Simulation summary

We ran HSE06 on the (100) surface of Ag2Te4O11 [P-1] (ending in O (out of AgTeO4) over half a plane of Ag2Te2, O, O, AgTeO3 (out of AgTeO4) and 3 O, from the bulk band edges) and found that its ionization potential is 6.93 eV.

We ran r2SCAN on Al₇Au₃Dy(011̄2) [R3̄c] (a half-occupied layer of Al termination above Al and AuAl) and found that its work function is 4.35 eV.